{"compound": "trigonal WS2 (tungsten(IV) sulfide)", "space_group": "P31m, #157", "measured": "WS2 (hexagonal, P63/mmc): formation enthalpy = -259.4 kJ/mol (298 K)", "method": "r2SCAN+rVV10", "enthalpy of formation [eV/atom]": -0.71}
{"compound": "Li2MgBr4", "space_group": "Pmn21", "method": "DFT (r2SCAN)", "total (electronic + ionic) dielectric constant": 4.4}
{"compound": "monoclinic Hf5N4Se4", "space_group": "P2/m, #10", "method": "hybrid DFT (HSE06)", "theoretical band-gap energy [eV]": 1.00}
{"compound": "monoclinic TiHfCCl2", "space_group": "P21/m, #11", "system": "wavelength: 633, thickness: 10", "method": "DFT (PBEsol)", "chroma √(a*² + b*²)": 5, "solar absorptance αs (flat surface) [%]": 57, "daylight transmittance at a film thickness of 10 nm [%]": 63, "spectral bandwidth of optical hyperbolicity [eV]": 0.91, "polarization-dependent reflectance difference (633 nm) [points]": 6}
{"compound": "Sr2AtIF2", "space_group": "P4mm", "method": "DD-RSH-CAM with spin-orbit coupling", "theoretical band-gap energy [eV]": 4.93}
{"compound": "monoclinic Ga2Te3 (gallium sesquitelluride)", "space_group": "Cc, #9", "method": "DFT (r2SCAN)", "clamped-ion dielectric permittivity ε(∞)": 9.64, "lowest optical phonon frequency at Γ [1/cm]": 41, "highest zone-centre vibrational frequency including the LO shift [1/cm]": 240}
{"compound": "orthorhombic MgSiF6 (magnesium silicofluoride)", "space_group": "Imma, #74", "method": "r2SCAN+rVV10", "density ρ [g/cc]": 2.31, "energy relative to competing phases [meV/atom]": 122, "atomisation energy per atom [eV/atom]": 5.02}
{"compound": "tetragonal calcium zinc bromide (CaZnBr4)", "space_group": "I41/a, #88", "method": "r2SCAN+rVV10", "enthalpy of formation [eV/atom]": -1.62}
{"compound": "tetragonal rubidium lithium sulfide (RbLiS)", "space_group": "P4/nmm, #129", "method": "r2SCAN+rVV10", "density ρ [g/cc]": 2.99, "energy relative to competing phases [meV/atom]": -42, "atomisation energy per atom [eV/atom]": 3.25}
{"compound": "orthorhombic rubidium niobium telluride (Rb3NbTe4)", "space_group": "Cmc21, #36", "method": "r2SCAN+rVV10", "remark": "without LO-TO splitting", "maximum zone-center phonon frequency (no LO-TO splitting) [1/cm]": 265}
{"compound": "orthorhombic TaI2Cl2", "space_group": "Immm, #71", "method": "optB86b-vdW", "magnetic moment [μ_B/atom]": 0.00}
{"compound": "orthorhombic LiB6 (lithium hexaboride)", "space_group": "Cmmm, #65", "method": "hybrid DFT (HSE06)", "theoretical smallest direct gap [eV]": 2.89}
{"compound": "orthorhombic cesium silver telluride (CsAgTe)", "space_group": "Cmce, #64", "method": "r2SCAN+rVV10", "magnetic moment [μ_B/atom]": 0.00}
{"compound": "Zr6NiAl2", "space_group": "P-62m", "method": "DFT (r2SCAN)", "theoretical band-gap energy [eV]": 0.00}
{"compound": "cubic NaBiS2 (sodium bismuth disulfide)", "space_group": "Fd-3m, #227", "method": "DFT (r2SCAN)", "m*_max (electrons and holes, all directions) [m_0]": 1.80}
{"compound": "cubic thallium titanium chloride (Tl2TiCl6)", "space_group": "Fm-3m, #225", "method": "r2SCAN+rVV10", "V/N [A^3/atom]": 25.4}
{"compound": "Sr2Mg3Cd", "space_group": "R-3m", "method": "DFT (r2SCAN)", "magnetic moment [μ_B/atom]": 0.00}
{"compound": "hexagonal gold thallium arsenide (AuTl2As)", "space_group": "P63/mmc, #194", "method": "DFT (PBEsol)", "enthalpy of formation [eV/atom]": -0.02}
{"compound": "monoclinic GaCl3 (gallium chloride)", "space_group": "C2/m, #12", "method": "DFT (r2SCAN)", "principal EFG component Vzz at Cl [10²¹ V/m²]": 22.55, "asymmetry parameter of the electric field gradient at the chlorine site": 0.02, "pure quadrupole resonance frequency of ³⁵Cl [MHz]": 22.27, "³⁵Cl NQCC [MHz]": 44.54}
{"compound": "triclinic WHg2Te2O8", "space_group": "P-1, #2", "method": "hybrid DFT (HSE06)", "total (electronic + ionic) dielectric constant": 11.2}
{"compound": "orthorhombic sodium thorium arsenide (NaTh2As3)", "space_group": "Immm, #71", "method": "r2SCAN+rVV10", "electron density-of-states effective mass [m_0]": 0.39, "effective electron mass mn* in the direction of lowest mass [m_0]": 0.21, "effective electron mass mn* in the direction of largest mass [m_0]": 1.03, "vertical energy gap from the conduction band edge to the next band up [eV]": 1.56, "m*_DOS,h [m_0]": 1.05, "minimum eigenvalue of the hole effective-mass tensor [m_0]": 0.41}
{"compound": "orthorhombic IBr (iodine(I) bromide)", "space_group": "Cmcm, #63", "method": "HSE06+D3", "theoretical band-gap energy [eV]": 2.39}
{"compound": "monoclinic TeIBr", "space_group": "P21/m, #11", "method": "r2SCAN+D4", "principal EFG component Vzz at I [10²¹ V/m²]": 108.99, "asymmetry parameter of the electric field gradient at the iodine site": 0.02, "highest ν_NQR(¹²⁷I) [MHz]": 543.9}
{"compound": "orthorhombic NbNBr2", "space_group": "Cmcm, #63", "method": "r2SCAN+D4", "magnetic moment [μ_B/atom]": 0.00}